According to r²SCAN, K2TiTeO6 [Fm-3m, no. 225] has a volume of 11.9 Å³/atom. At the r2SCAN+U level, Rb3Cu7O5 [P-62c, no. 190] shows a volume of 18.2 Å³/atom.